Simulation summary

La5InSn2 (#140) by DFT (r2SCAN) → La 5d projected DOS at the Fermi level (states/eV per La atom) 0.79, La 4f projected DOS at the Fermi level (states/eV per La atom) 0.068, In 5s projected DOS at the Fermi level (states/eV per In atom) 0.018, In 5p projected DOS at the Fermi level (states/eV per In atom) 0.28, Sn 5s projected DOS at the Fermi level (states/eV per Sn atom) 0.009, Sn 5p projected DOS at the Fermi level (states/eV per Sn atom) 0.12